## PdZrSi [P6₃mc, No. 186]
HSEsol results
D(E) averaged from about 0.2 eV below to about 0.2 eV above E_F: 0.199 states/eV per atom

## Nb6MoPd [Cmmm], at 3 GPa
LDA results
D(E) averaged from about 0.2 eV below to about 0.2 eV above E_F: 0.804 states/eV per atom

## Au₃Ir [Pm-3m, No. 221]
GGA-PBEsol results
D(E) averaged from about 0.2 eV below to about 0.2 eV above E_F: 0.753 states/eV per atom
avg. Fermi velocity v_F: 3.690 10⁵ m/s

## Pb₅SiC₄ [Cm, No. 8]
GAM results
D(E) averaged from about 0.2 eV below to about 0.2 eV above E_F: 0.390 states/eV per atom

## Pd₂NpSi₂ [I4/mmm, No. 139], +3.6% biaxial strain in the (110) plane
LDA results
remark: not the ground state
D(E) averaged from about 0.2 eV below to about 0.2 eV above E_F: 2.029 states/eV per atom
spin polarisation near the Fermi level: 73.67 %
highest spin moment of any atom: 3.404 μ_B

## Sb3Al2P4As [R3m]
r²SCAN results
D(E) averaged from about 0.2 eV below to about 0.2 eV above E_F: 0.084 states/eV per atom

## Ir7Sn [Fm-3m], +0.8% uniaxial strain along [110]
GGA-PBEsol results
D(E) averaged from about 0.2 eV below to about 0.2 eV above E_F: 0.808 states/eV per atom
total energy per atom referenced to zero strain: 1.328 meV per atom
σ (uniaxial, tension positive): 3.650 GPa

## GaPd₆ [R-3, No. 148]
r²SCAN results
D(E) averaged from about 0.2 eV below to about 0.2 eV above E_F: 0.847 states/eV per atom